DD-RSH-CAM gives interstitial fluorine in monoclinic arsenic triselenide (space group P2_1/c) (remark: a lower state may be missing; a charge may not be stable; the guest may have taken a host atom's site; this method missed its lab check) a transition level ε(3+/+) measured from the VBM of 0.09 eV and a transition level ε(3+/+) measured down from the CBM of 2.10 eV.
r2SCAN+rVV10 predicts that a single Ru adatom on W(110) with Ni in a quarter of its top layer (remark: the added element's arrangement is assumed) has an energy change on swapping places with a surface atom of -0.220 eV.
ωB97M-V//r2SCAN+rVV10 predicts that the reaction Al* + 3 F* + 2 Hhfac(g) → AlF(hfac)2(g) + 2 HF(g) at the added Al atom (originally bonded to 5 F) on alpha-AlF3 (01-12) slab with one surplus AlF3 formula unit on the surface (1.92 nm² cell) (remark: r2SCAN+rVV10 missed its lab check on which materials etch) has an overall energy of reaction per atom etched of 2.24 eV.
HSE06+D3(BJ)//r2SCAN+rVV10 gives a 4-atom Ru cluster on monolayer h-BN (unreacted with the surface) (remark: the same calculation in r2SCAN+rVV10 missed its lab check; the program warned about an electronic state) an energy of the heaped or upright form less the flat-lying form of -0.46 eV.